DFT results

Formula & Space group & Functional & Harmonic average of the effective mass of holes over crystal directions [m₀] \\
\hline
In4AlGaSe3S3 & Cm & PBE+D3 & 0.412 \\